First-principles data

* amorphous Si4O5N2, reaction Si-N + HBr → Si-Br + H-N of one molecule with one Si-N bond, at one 1.62 Å bond picked for a low transition state, with the attacked Si bonded to 4 N, and the leaving N to 2 Si at an angle of 142° to the bond: rev-vdW-DF2 on r²SCAN+rVV10 geometries (remark: the same calculation in r2SCAN+rVV10 missed its lab check on reaction energies; a learned potential made the glass; the attacked bond doesn't fully break) reaction energy (from the free gas and the empty glass, negative if favourable) -0.68 eV
* interstitial O near the interface of amorphous Al2O3 on β-Ga2O3(-201), 0.7 Å into the β-Ga2O3 from interface 1, bonded to 3 Ga at charge +1, bonded to 3 Ga at charge -2: DFT-HSE06 (remark: one site in one model; its depth differs with its charge) net spin moment (charge state -2) 0.00 μB, length of the O atom's shortest bond, to Ga (charge state -2) 1.924 Å, intrinsic atomic orbital (IAO) charge of the O atom (charge state -2) -0.81 e
* pristine (-111) facet of m-ZrO$_{2}$, Si atom (bonded to H and 3 N, and to O of the surface) of intact adsorbed SiH(NMe2)3, adsorption density 0.75 nm⁻²: r²SCAN on r²SCAN+rVV10 geometries Bader charge of Si (ground state) 2.99 e, Bader charge of Si (with the core hole, counting its charge) 2.67 e, adsorbate's gain of Bader electrons with the core hole (which overstates the charge transfer) 0.31
* wurtzite GaN in P6$_{3}$mc, ($\mathrm{Li_{Ga}}$ + $\mathrm{P_{N}}$) complex, charge -1, spin 1/2, about C3v symmetry, nucleus: Ga with 3 N at 1.93 to 1.95 Å and 1 P at 2.24 Å, 2.24 Å from the atom with the most spin, mean of 3 alike: DD-PBE0 on HSE06 geometries quadrupole coupling eQVzz/h of ⁶⁹Ga -6.95 MHz, net spin on the atom (in its Voronoi cell) 0.017 electrons
* one Cr atom on free-standing pristine monolayer 1H-WSe2, at 2% biaxial tension: RPBE on r²SCAN+rVV10 geometries (remark: the same calculation in r2SCAN+rVV10 missed its lab check) binding energy (at its deepest site, against the free atom, positive if bound) 0.44 eV, energy relative to the free atom (at the transition state for passing through) 0.73 eV
* wurtzite AlN in P63mc, Hf on Al's site next to interstitial N, charge 0, atom: N with 1 N at 1.49 Å, 2 Al at 1.78 to 1.90 Å and 1 Hf at 2.06 Å, part of the defect: PBEsol ΔSCF on r²SCAN geometries (remark: such values missed their lab check) core-level N 1s binding-energy shift (relative to the perfect crystal) 0.25 eV
* OH-terminated amorphous InGaZnO$_{4}$ (6.9 OH nm⁻²), band of the Ga-O stretch of OH bonded to Ga (the lower in wavenumber of 2 such; one mode per cell) at the reacting site after the step O-H* + AlMe3 → O-AlMe2* + CH4, computational cell 1.2 nm² in area: DFT-PBEsol (remark: not checked against measurements; one small patch, and a learned potential made the glass; the product may have lower forms) infrared intensity (per cell, field normal to the surface) 3.3 km/mol
* h-BN, $\mathrm{V_{B}}$ center, total spin moment of 1 μB in the -2 charge state and 0 μB in the -3 charge state, with a metastable structure in the -2 charge state: DFT-HSE06 (remark: an unsure charge correction; such energies were too low in their lab check) vertical emission energy if radiative (electron capture at charge -2) 0.66 eV, vertical photoionization energy (electron release from charge -3) 2.63 eV, vertical emission energy if radiative (hole capture at charge -3) 2.92 eV, vertical photoionization energy (hole release from charge -2) 4.89 eV
* interstitial Cl in amorphous In-Zn oxide (In:Zn = 1:5): DD-PBE0 (remark: a learned potential made the glass; not checked against measurements; a lower hop is often missed; one hop doesn't show how mobile it is) standard deviation over sites of the lowest single-hop barrier (charge -1, Cl moves to another place) 0.36 eV
* α-quartz SiO$_{2}$(0001) with 9.7 geminal silanols per nm² after addition of 0.7 HF per nm², recoil ejection of SiF(OH) from the surface, outward normal recoil of the entire SiF(OH) group, E = 18.82 eV (2 Si-O bonds to the substrate, Si depth 3.17 Å from the topmost atom), 1.44 nm² lateral cell, 0 K, 1 trajectory, ejected fragment = kicked atoms + ligands carried along − any that split off: r²SCAN molecular dynamics (remark: may be off, as the trajectory didn't conserve energy well) force pulling the departing fragment back (at 7.22 fs) 8.76 eV/Å, force pulling the departing fragment back (at 14.74 fs) 9.99 eV/Å, force pulling the departing fragment back (at 24.45 fs) 9.49 eV/Å, force pulling the departing fragment back (at 38.94 fs) 5.41 eV/Å, force pulling the departing fragment back (at 62.89 fs) 2.35 eV/Å, force pulling the departing fragment back (at 95.36 fs) 0.40 eV/Å
* amorphous oxide with a metal composition of In:Ga:Zn = 1:4:1, O atom (bonded to 1 In, 1 Ga and 1 Zn; 3.96 Å from the defect) at interstitial H (charge +1; as a hydroxyl; nearest metals Ga at 2.4 Å, Zn at 2.5 Å, In at 2.6 Å, In at 2.8 Å and Zn at 3.4 Å): LAK on r²SCAN geometries (remark: such values missed their lab check; a learned potential made the glass) quadrupole coupling C_Q of ¹⁷O 5.28 MHz
* oxidation of the Si–H bond in the silicon cluster model SiH(SiH$_{3}$)(OH)–H by peracetic acid in water, stepwise oxidative pathway, 1 M etchant, 3 added explicit waters: ωB97M-V/SMD//B3LYP-D4 (remark: this method missed its lab check; in ωB97M-V/SMD it lies below a neighboring minimum, so is no barrier from that side) Gibbs energy of the first transition state relative to the separated reactants (Si-O forms and 2 H transfers, 25 °C) 67.2 kJ/mol